Simulation summary

| compound | system | method | remark | result |
|---|---|---|---|---|
| Ru(cyclo[CCHCHCHCHCH]) adsorbed on Ru(0001) | - | rev-vdW-DF2 | - | adsorbate net charge from Bader charge analysis -0.43 e; adsorption-induced work function shift Δφ for a surface area of 1.02 nm² per adsorbate -1.03 eV; highest harmonic vibrational frequency of the adsorbate 3063 cm-1 |
| CHOH on Mo(110) with 5.3 preadsorbed Br atoms per nm² | supercell area of 1.12 nm² | rev-vdW-DF2 | the layer rearranges into a higher form than its reference, and a lower one may exist; an adsorbed state may be short-lived | adsorbate net charge from Bader charge analysis -0.65 e; work function change upon adsorption, ΔΦ 0.05 eV; highest harmonic vibrational frequency of the adsorbate 3577 cm-1 |